First-principles data

We ran DFT (PBEsol) on the (110) surface of Rb3TaSe2Po2 (Fmm2) (17.0 Å film) and found that its valence band maximum below the vacuum level is 4.76 eV.